First-principles data

formula  space group  functional  result
orthorhombic ordered Mg0.25Zn0.75S0.5Se0.5  Fmm2  PET-OMat-S (machine-learned potential)  wavenumber of the lowest-lying optical phonon at the Brillouin zone centre (negative if imaginary) 78.31 cm⁻¹; mean κ_lat (T = 300 K) 10.82 W m⁻¹ K⁻¹; mean κ_lat of the monoisotopic crystal at T = 300 K 11.25 W m⁻¹ K⁻¹
monoclinic CdCu2GeSe3Te  Cm  HSE06  E_form -0.42 eV atom⁻¹